crystal & system & theory & remark & adsorption energy E$_{ads}$ (negative = exothermic) [eV] \\
\hline
SiMe4 adsorbed on α-quartz SiO2(0001) with 9.7 geminal silanols per nm² & adsorbed as the whole molecule, 0.70 per square nanometre & ωB97M-V//r²SCAN+rVV10 & the same calculation in r2SCAN+rVV10 missed its lab check & -0.37 \\